a freestanding (011)-oriented monoclinic HfO2 (P21/c) thin film with a thickness of 10 cation layers (bare) was studied in r²SCAN+rVV10 (remark: not checked against measurements; the k-mesh can miss a band edge), where its EA (bulk band edge, mean of both faces) equals 1.81 eV.
Within r²SCAN+rVV10, a freestanding (100)-oriented monoclinic ZrO2 (P21/c) thin film with a thickness of 8 cation layers (bare) (remark: not checked against measurements; the k-mesh can miss a band edge) is found to have an EA (bulk band edge, mean of both faces) of 3.62 eV.